Simulation summary

Q: What does GFN1-xTB (tight binding) give for TaW2ZrSeS7 (Pm) (remark: doubtful: it relaxed to a cell whose proportions differ from the given one's by over 8%)?
A: The density of states N(E) averaged over approximately E_F ± 0.4 eV is 0.546 states/eV per atom and the enthalpy of mixing ΔH_mix from the Pmm2 end members TaW2ZrS8 and TaW2ZrSe8 is 10.05 meV per atom.

Q: What does PBEsol give for Zn substituting for Cu in TiPtCuAl3 (Amm2) (25% Zn)?
A: The density of states N(E) averaged over approximately E_F ± 0.4 eV is 0.480 states/eV per atom.

Q: What does PBE give for Hf2Ti2NbC3N2 (Imm2)?
A: The density of states N(E) averaged over approximately E_F ± 0.4 eV is 0.314 states/eV per atom.

Q: What does PBEsol give for Ag substituting for Pb in La4Pb3 (I-43d) (1 in 12)?
A: The density of states N(E) averaged over approximately E_F ± 0.4 eV is 0.813 states/eV per atom.

Q: What does PBE give for LiMg6MnO8 (P4/mmm)?
A: The density of states N(E) averaged over approximately E_F ± 0.4 eV is 0.037 states/eV per atom, the spin polarization around the Fermi energy is 79.48 % and the largest local magnetic moment (spin contribution) is 3.917 Bohr magnetons.

Q: What does LAK give for Li3Pb (Fm-3m)?
A: The density of states N(E) averaged over approximately E_F ± 0.4 eV is 0.304 states/eV per atom.

Q: What does PBE give for a neutral Ta vacancy (V_Ta) in ZrTa2C3 (P-3m1) (cell size N_atoms = 24)?
A: The density of states N(E) averaged over approximately E_F ± 0.4 eV is 0.258 states/eV per atom.

Task: estimate the PBE result for CoNiO2 (R-3m).
Answer: density of states N(E) averaged over approximately E_F ± 0.4 eV 0.639 states/eV per atom, spin polarization around the Fermi energy -86.91 % and largest local magnetic moment (spin contribution) 2.378 Bohr magnetons